When AgNbO3 (Pm-3m, cubic) is calculated with DFT (LDA) (remark: doubtful: it includes the strain energy of another functional's geometry), the energy relative to the Cmcm phase is 49.37 meV atom⁻¹. When tetragonal SrZrO3 (I4/mcm) is calculated with rigid-ion Morse (force field), the energy relative to the Cmcm phase is 3.05 meV atom⁻¹. We ran SCAN on MoO3-II (remark: doubtful: it includes the strain energy of another functional's geometry) and found that its energy relative to the Cmcm phase is -21.28 meV atom⁻¹. We ran revTPSS on CdVO3 (Cmcm) (started as Cmc21) (remark: doubtful: it includes the strain energy of another functional's geometry) and found that its energy relative to the Cmcm phase is -0.020 meV atom⁻¹. We ran r2SCAN+SOC on TlI (Fm-3m, cubic) (remark: doubtful: it includes the strain energy of another functional's geometry) and found that its energy relative to the Cmcm phase is -1.99 meV atom⁻¹. We ran MACE-MPA-0 (machine-learned potential) on tetragonal SrHfO3 and found that its energy relative to the Cmcm phase is 1.93 meV atom⁻¹. We ran DFT-PBE on hexagonal-diamond Ge (P63/mmc) (remark: doubtful: it includes the strain energy of another functional's geometry) and found that its energy relative to the Cmcm phase is -69.37 meV atom⁻¹. When Ag2Se (I4/mmm, tetragonal) is calculated with WC (remark: doubtful: it includes the strain energy of another functional's geometry), the energy relative to the Cmcm phase is 17.07 meV atom⁻¹. When galena (PbS) is calculated with rev-vdW-DF2, the energy relative to the Cmcm phase is -36.32 meV atom⁻¹. When GeS (P6_3mc, hexagonal) is calculated with rev-vdW-DF2, the energy relative to the Cmcm phase is 164.8 meV atom⁻¹. When B1 AgCl is calculated with DFT-r2SCAN, the energy relative to the Cmcm phase is -28.35 meV atom⁻¹. We ran MACE-MPA-0 (machine-learned potential) on guyanaite (HCrO2) (Pmn2_1, orthorhombic) (remark: not the ground state) and found that its energy relative to the Cmcm phase is -44.35 meV atom⁻¹. We ran MACE-MPA-0 (machine-learned potential) on AuO2 (I4_1/amd, tetragonal) (remark: doubtful: it includes the strain energy of another functional's geometry) and found that its energy relative to the Cmcm phase is 10.18 meV atom⁻¹. When SnTe (Pnma, orthorhombic) is calculated with DFT-PBE (remark: doubtful: it includes the strain energy of another functional's geometry), the energy relative to the Cmcm phase is -4.66 meV atom⁻¹. We ran DFT-PBE on rock-salt SnSe (remark: doubtful: it includes the strain energy of another functional's geometry) and found that its energy relative to the Cmcm phase is -12.05 meV atom⁻¹.